Calculated properties

InGaZnO4 with an amorphous structure, In atom (with a share of the trapped electrons; neighbours O at 2.13, 2.21, 2.32 and 2.35 Å; nearest metal Zn at 2.89 Å; 3.44 Å from the defect) at an O vacancy holding one H (charge -1; as H on metal; the missing O was bonded to 1 In, 1 Ga and 2 Zn; nearest metals Ga at 1.7 Å, Zn at 2.0 Å, Zn at 2.4 Å, In at 3.1 Å and Ga at 3.2 Å)
functional: r2SCAN
remark: such values missed their lab check, which had only other elements; a learned potential made the glass; it may ionize in a larger cell; metals trap two of the electrons, and in HSE06 such forms are almost never as stable as charge +1
quadrupole coupling C_Q of ¹¹⁵In: -178 MHz
field-gradient asymmetry η: 0.59

amorphous In-Ga-Zn-O (In:Ga:Zn = 3:1:2), In atom (bonded to 5 O; 3.62 Å from the defect) at interstitial H (charge +1; as a hydroxyl; nearest metals In at 2.5 Å, Zn at 2.5 Å, Zn at 2.5 Å, Ga at 2.7 Å and Ga at 3.0 Å)
functional: HSE06 on r²SCAN geometries
remark: such values missed their lab check, which had only other elements; a learned potential made the glass
quadrupole coupling C_Q of ¹¹⁵In: -117 MHz

amorphous In-Ga-Zn-O (In:Ga:Zn = 1:2:1), In atom (bonded to 6 O; to 5 O without the defect; 3.16 Å from the defect) at an O vacancy (charge +2; the missing O was bonded to 1 In and 2 Ga; nearest metals Ga at 2.0 Å, In at 2.4 Å, Ga at 2.6 Å, Zn at 2.6 Å and In at 3.2 Å)
functional: r2SCAN
remark: such values missed their lab check, which had only other elements; a learned potential made the glass; includes a lasting rearrangement of the glass
quadrupole coupling C_Q of ¹¹⁵In: -269 MHz
field-gradient asymmetry η: 0.84

amorphous In-Ga-Zn-O (In:Ga:Zn = 1:1:2), In atom (bonded to 5 O at 2.09 to 2.16 Å), defect-free, quenched sample 4
functional: r²SCAN with semicore states
remark: such values missed their lab check, which had only other elements; a learned potential made the glass
quadrupole coupling C_Q of ¹¹⁵In: 330 MHz

amorphous In-Ga mixed oxide with a molar In-to-Ga ratio of 1:1, In atom (bonded to 6 O; 2.72 Å from the defect) at interstitial H (charge +1; as a hydroxyl; nearest metals Ga at 2.5 Å, Ga at 2.6 Å, In at 2.7 Å, In at 3.0 Å and In at 3.0 Å)
functional: LAK on r²SCAN geometries
remark: such values missed their lab check, which had only other elements; a learned potential made the glass
quadrupole coupling C_Q of ¹¹⁵In: -103 MHz

amorphous In-Ga-Zn-O (In:Ga:Zn = 4:2:3), In atom (bonded to 5 O; 3.40 Å from the defect) at interstitial H (charge -1; as a hydroxyl; nearest metals Ga at 2.2 Å, Zn at 2.2 Å, Ga at 2.5 Å, Zn at 2.6 Å and In at 3.1 Å)
functional: LAK on r²SCAN geometries
remark: such values missed their lab check, which had only other elements; a learned potential made the glass; metals trap two of the electrons, and in HSE06 such forms are almost never as stable as charge +1; includes a lasting rearrangement of the glass
quadrupole coupling C_Q of ¹¹⁵In: -292 MHz

amorphous In-Ga-Zn-O (In:Ga:Zn = 2:2:1), In atom (bonded to 5 O; 2.73 Å from the defect) at interstitial H (charge +1; as a hydroxyl; nearest metals Ga at 2.3 Å, Ga at 2.5 Å, Zn at 2.6 Å, In at 2.7 Å and Zn at 3.2 Å)
functional: r2SCAN
remark: such values missed their lab check, which had only other elements; a learned potential made the glass
quadrupole coupling C_Q of ¹¹⁵In: -268 MHz
field-gradient asymmetry η: 0.80

amorphous In-Ga-Zn oxide (In:Ga:Zn = 1:1:4), In atom (bonded to 6 O; 3.34 Å from the defect) at interstitial H (charge -1; as H on metal; nearest metals Zn at 1.6 Å, Zn at 1.8 Å, In at 2.9 Å, Zn at 3.0 Å and In at 3.3 Å)
functional: LAK on r²SCAN geometries
remark: such values missed their lab check, which had only other elements; a learned potential made the glass; usually not the lowest form at this charge; the sign means little, as η is near 1
quadrupole coupling C_Q of ¹¹⁵In: 267 MHz

amorphous In-Ga-Zn-O (In:Ga:Zn = 2:1:1), In atom (with a share of the trapped electrons; neighbours O at 2.06, 2.08 and 2.18 Å; nearest metal In at 2.81 Å; 1.26 Å from the defect) at an O vacancy (charge 0; the missing O was bonded to 2 In and 2 Zn; nearest metals In at 1.3 Å, In at 1.8 Å, Zn at 2.3 Å, Zn at 2.7 Å and Ga at 3.5 Å)
functional: LAK on r²SCAN geometries
remark: such values missed their lab check, which had only other elements; a learned potential made the glass; includes a lasting rearrangement of the glass; the sign means little, as η is near 1
quadrupole coupling C_Q of ¹¹⁵In: -262 MHz
field-gradient asymmetry η: 0.98

amorphous In-Zn oxide (In:Zn = 5:1), In atom (bonded to 5 O; 2.82 Å from the defect) at an O vacancy (charge +2; the missing O was bonded to 4 In; nearest metals In at 2.1 Å, In at 2.2 Å, In at 2.4 Å, In at 2.8 Å and In at 3.6 Å)
functional: LAK on r²SCAN geometries
remark: such values missed their lab check, which had only other elements; a learned potential made the glass; the sign means little, as η is near 1
quadrupole coupling C_Q of ¹¹⁵In: -84 MHz

amorphous In2O3, In atom (bonded to 6 O at 2.07 to 2.33 Å), defect-free, quenched sample 4
functional: HSE06 on r²SCAN geometries
remark: such values missed their lab check, which had only other elements; a learned potential made the glass
quadrupole coupling C_Q of ¹¹⁵In: -215 MHz

amorphous In-Ga-Zn-O (In:Ga:Zn = 10:1:1), In atom (bonded to 6 O at 2.14 to 2.27 Å), defect-free, quenched sample 4
functional: r2SCAN
remark: such values missed their lab check, which had only other elements; a learned potential made the glass
quadrupole coupling C_Q of ¹¹⁵In: 164 MHz
field-gradient asymmetry η: 0.56

amorphous In-Ga-Zn-O (In:Ga:Zn = 2:1:2), In atom (bonded to 5 O; 3.38 Å from the defect) at interstitial H (charge +1; as a hydroxyl; nearest metals Zn at 2.4 Å, In at 2.5 Å, Ga at 2.5 Å, Ga at 2.5 Å and Zn at 2.6 Å)
functional: HSE06 on r²SCAN geometries
remark: such values missed their lab check, which had only other elements; a learned potential made the glass
quadrupole coupling C_Q of ¹¹⁵In: -246 MHz

amorphous In-Ga-Zn-O (In:Ga:Zn = 5:1:3), In atom (bonded to 6 O; 3.84 Å from the defect) at interstitial H (charge -1; as H on metal; nearest metals In at 1.8 Å, Zn at 1.9 Å, In at 2.7 Å, Zn at 2.8 Å and Zn at 3.6 Å)
functional: LAK on r²SCAN geometries
remark: such values missed their lab check, which had only other elements; a learned potential made the glass; usually not the lowest form at this charge
quadrupole coupling C_Q of ¹¹⁵In: 244 MHz

amorphous In-Ga-Zn-O (In:Ga:Zn = 4:1:1), In atom (bonded to 5 O at 2.08 to 2.24 Å), defect-free, quenched sample 1
functional: r²SCAN with semicore states
remark: such values missed their lab check, which had only other elements; a learned potential made the glass
quadrupole coupling C_Q of ¹¹⁵In: 318 MHz